First-principles data

According to r2SCAN meta-GGA, Ga on Hf's site near the interface of amorphous HfO2 on amorphous InGaZnO4 (5.9 Å into the amorphous HfO2 from interface 2, at a site bonded to 7 O) (remark: one site in one model; shallow levels aren't counted) has a preferred charge state for a Fermi level at the valence band top of amorphous InGaZnO4 of 1 e and a stable charge state at the CBM of amorphous InGaZnO4 of -1 e.
At the HSE06 hybrid DFT level, interstitial O near the interface of amorphous SiO2 on amorphous InGaZnO4 (model 2) (1.1 Å into the amorphous SiO2 from interface 2, bonded to 1 In + 1 O at charge +1, bonded to 3 In at charge -2) (remark: one site in one model; shallow levels aren't counted; includes a wider rearrangement of the stack; the defect moves or rebonds away from this site; its depth differs with its charge) shows a preferred charge state for a Fermi level at the valence band top of amorphous InGaZnO4 of 1 e and a stable charge state at the CBM of amorphous InGaZnO4 of -2 e.
At the HISS level, Sn on Ga's site with added H near the interface of amorphous Al2O3 on amorphous InGaZnO4 (2.5 Å into the amorphous InGaZnO4 from interface 2) (remark: one site in one model; shallow levels aren't counted; includes a wider rearrangement of the stack) shows a preferred charge state for a Fermi level at the valence band top of amorphous InGaZnO4 of 2 e and a stable charge state at the CBM of amorphous InGaZnO4 of 0.00 e.